DFT results

r²SCAN gives hexagonal C₂GeSbTa₄ (space group P6̄m2) an electric field gradient (EFG) Vzz at germanium nuclei of -10.3 ×10²¹ V/m², a (Vxx − Vyy)/Vzz at the Ge site of 0.00, a magnitude of CQ(Ge) of 48.8 MHz, a highest nuclear quadrupole resonance frequency of germanium of 8.13 MHz, an electric field gradient (EFG) Vzz at carbon nuclei of -0.01 ×10²¹ V/m² and an electric field gradient (EFG) Vzz at antimony nuclei of -9.16 ×10²¹ V/m².

r²SCAN gives monoclinic Ir₂RhZn (space group C2/m) a Drude plasma energy ħΩ_p of 5.52 eV, an RMS Fermi velocity of 4.20 ×10⁵ m/s, a figure of merit ρ0λ of 8.04 ×10⁻¹⁶ Ω m², a min. plasma freq. of 3.50 eV, a largest principal plasma frequency of 6.95 eV and a resistivity–mean free path product along the best axis of 5.25 ×10⁻¹⁶ Ω m².

HSE06 gives monoclinic AgCl₄Ni (space group P2/m) a theoretical lowest direct bandgap of 1.16 eV.

r2SCAN+rVV10 predicts that rhombohedral Cl₆KLi₂Y (space group R3) has a conduction-band effective mass of 11.00 m₀.